Computed values

thermal ALD of MoSi2 on Si-terminated tetragonal MoSi2(112) from MoBr4, then SiCl4, then H2, doses: 10 Pa for 2 s then 100 Pa for 10 s then 100 Pa for 10 s, with 5 s purges by a mean-field microkinetic model on rev-vdW-DF2 (worse than guessing on published processes) (remark: this model missed its lab check; growth from the precursor alone may be false; some by-products' volatility is assumed; self-limited growth, off the film's composition) -> net Mo GPC at 400 °C 0.77 atoms/nm², net Si GPC at 400 °C 0.00 atoms/nm²
aqueous Si–N bond hydrolysis in the silicon nitride model cluster Si(NH2)3-NH2 with assistance from H2PO4⁻, 3 added explicit waters, c(etchant) = 1 mol/L, along the associative path by B3LYP-D4/C-PCM (remark: this method missed its lab check; ωB97M-V's Si-N barriers are far below those from measured etch rates) -> free energy difference at 25 °C between the two points that fix the ωB97M-V barrier (upper minus lower) 81.3 kJ/mol
HfZrO4 (Cmmm), Gd on Zr's site by DFT-HSE06 (remark: a lower state may be missing; a further charge may be stable; not checked against measurements) -> highest stable charge q 1 e, lowest charge state that is stable -1 e
gas-phase dissociative electron attachment e⁻ + InMe2(OMe) → InMe(OMe) + CH3⁻ by PBE0-D3(BJ)//ωB97X-D3(BJ) (remark: not checked against measurements) -> reaction threshold energy from thermochemistry at 0 K 2.60 eV